Calculations on chalcopyrite LiAlTe2(110) surface (15.7 Å film) with TASK yield an ionisation energy of 6.05 eV.
With r2SCAN, we obtain for CaY2Se4(110) surface (No. 74) (14.5 Å film) an ionisation energy of 5.44 eV.
With HISS, we obtain for MgPbSnS3(11-20) surface (No. 156) (5.9 Å film) an ionisation energy of 4.67 eV.
Calculations on a 2D sheet of SiSbTe3 (No. 148) (2 layers) with optPBE-vdW yield an ionisation energy of 5.11 eV.
With r2SCAN, we obtain for CdZn2S3(11-20) surface (No. 160) (3.9 Å film) an ionisation energy of 6.40 eV.
Calculations on RaSr2F6(100) surface (No. 139) (8.4 Å film) with r2SCAN yield an ionisation energy of 6.77 eV.
Calculations on ordered AlP0.5Sb0.5(110) surface (No. 122) (10.3 Å film) with HSE06 yield an ionisation energy of 5.69 eV.
Calculations on Ga3AlBAs5(010) surface (No. 8) (5.8 Å film) with PBEsol+D3(BJ) yield an ionisation energy of 5.07 eV.
Calculations on ordered Ga0.75Al0.25As(11-20) surface (No. 156) (8.0 Å film) with r2SCAN yield an ionisation energy of 5.53 eV.
With rVV10, we obtain for a 2D sheet of Sn3S4Se2 (No. 146) (2 layers) (remark: doubtful) an ionisation energy of 6.29 eV.
With r2SCAN, we obtain for HgZn2O3(010) surface (No. 43) (5.1 Å film) an ionisation energy of 5.88 eV.
With LDA, we obtain for InAl3As3Sb(11-20) surface (No. 156) (6.2 Å film) an ionisation energy of 5.29 eV.
Calculations on KBr2(010) surface (No. 12) (7.4 Å film) with TASK yield an ionisation energy of 6.16 eV.
Calculations on a neutral N-site vacancy in a sheet of PdN2O6 (36-atom cell) with r2SCAN (remark: doubtful) yield an ionisation energy of 7.35 eV.
With r2SCAN, we obtain for Cd2HgSe2Te(100) surface (No. 44) (11.0 Å film) an ionisation energy of 5.46 eV.
With HSE06, we obtain for the (11-20) surface of MgZn4S4Te (R3m) (7.9 Å film) an ionisation energy of 6.04 eV.
With HISS, we obtain for RbTlI2(11-20) surface (No. 160) (7.4 Å film) an ionisation energy of 5.81 eV.
With HISS, we obtain for a 2D sheet of CaS2O6 (No. 146) (1 layer) an ionisation energy of 9.90 eV.
Calculations on ordered CdS0.5Te0.5(010) surface (No. 26) (22.5 Å film) with PBEsol yield an ionisation energy of 5.21 eV.
With HSE06, we obtain for a 2D sheet of WSeTe (No. 59) (1 layer) an ionisation energy of 5.15 eV.
Calculations on BaWN3(010) surface (No. 12) (3.9 Å film) with r2SCAN+D3(BJ)+SOC yield an ionisation energy of 2.82 eV.
With rVV10, we obtain for a 2D sheet of V2O5 (No. 14) (1 layer) an ionisation energy of 8.86 eV.
Calculations on InGa3AlP5(100) surface (No. 44) (7.8 Å film) with HSE06 yield an ionisation energy of 5.77 eV.
With HSE06@PBE, we obtain for ZnTe(10-10) surface (No. 186) (3.7 Å film) an ionisation energy of 5.97 eV. In experiments on ZnTe (phase not stated), the ionisation energy is 5.76 eV (photothreshold).
With PBEsol, we obtain for the (11-20) surface of In3AlSb4 (P3m1) (11.3 Å film) an ionisation energy of 4.77 eV.
Calculations on LuBiO4(010) surface (No. 13) (10.8 Å film) with EV93 (remark: doubtful: the cells may differ in a second way, such as a distortion that only some of them made, so their differences needn't come from the stated change) yield an ionisation energy of 6.59 eV.
With HISS, we obtain for arsenopyrite-type FeAsSe(010) surface (8.7 Å film) an ionisation energy of 4.84 eV.
Calculations on Ga2AlBAs4(11-20) surface (No. 160) (9.6 Å film) with HSE06 yield an ionisation energy of 5.38 eV.
Calculations on FrCuAs(010) surface (No. 12) (8.3 Å film) with PBEsol yield an ionisation energy of 3.80 eV.
Calculations on BeZn2Te3(11-20) surface (No. 156) (6.3 Å film) with r2SCAN yield an ionisation energy of 5.56 eV.
With HSE06, we obtain for Rb2PoCl6(101) surface (No. 87) (6.0 Å film) an ionisation energy of 7.45 eV.
With r2SCAN, we obtain for Li3TaO4(010) surface (No. 12) (6.1 Å film) an ionisation energy of 7.07 eV.